DFT results

crystal; symmetry; case; method; remark; result
Pt-Cu compound PtCu₅; No. 8; neutral point defect Cu_Pt, 36-atom supercell; r2SCAN+SOC; -; density of states within about 0.4 eV of the Fermi energy 0.354 states/eV per atom
Ta-W-Co compound Ta₂WCo₉; No. 123; neutral point defect Va_Ta, 48-atom supercell; GAM; doubtful: the cells may be in different spin or electronic states, so their differences needn't come from the stated change; "density of states within about 0.4 eV of the Fermi energy 0.888 states/eV per atom; net spin magnetisation per cell 22.86 Bohr magnetons"
Cu-Al compound Cu₃Al; No. 139; point defect Pd_Cu (site 2 of 2), x_Pd = 4.17%; r2SCAN; -; density of states within about 0.4 eV of the Fermi energy 0.277 states/eV per atom
ordered LaZnSi₀.₅Ge₀.₅; No. 12; -; rev-vdW-DF2; -; density of states within about 0.4 eV of the Fermi energy 0.607 states/eV per atom
W2GaSi3; P4mm; neutral W vacancy (next to 4 Ga and 6 Si), 24-atom cell; vdW-DF3-opt1; -; density of states within about 0.4 eV of the Fermi energy 0.407 states/eV per atom
vanadium hafnium tantalum carbide (V₂HfTa₂C₅); No. 160; point defect B_C (next to 3 Hf and 3 Ta), 1 out of 20; HISS; -; density of states within about 0.4 eV of the Fermi energy 0.207 states/eV per atom
Ba-Ca-Mg compound BaCa₂Mg; No. 123; point defect In_Mg, 1 out of 8; r2SCAN+D3(BJ)-ATM+SOC; -; density of states within about 0.4 eV of the Fermi energy 1.102 states/eV per atom
Hf-Cu compound Hf₃Cu; No. 123; point defect Zr_Hf (13-fold site), 1 out of 24; r2SCAN+rVV10; -; density of states within about 0.4 eV of the Fermi energy 0.863 states/eV per atom
NbSi₄C₅; No. 156; neutral point defect Va_C (site 5 of 5), 70-atom supercell; r2SCAN; -; density of states within about 0.4 eV of the Fermi energy 0.242 states/eV per atom
Ge₁₃C; No. 119; neutral point defect Va_Ge (site 6 of 7), 28-atom supercell; r2SCAN+SOC; -; density of states within about 0.4 eV of the Fermi energy 0.202 states/eV per atom
As3Se4; C2/m; -; HSE06+D3(BJ); -; density of states within about 0.4 eV of the Fermi energy 0.149 states/eV per atom
Y2Lu2As2SbBi; P2/m; -; BEEF-vdW; -; density of states within about 0.4 eV of the Fermi energy 0.174 states/eV per atom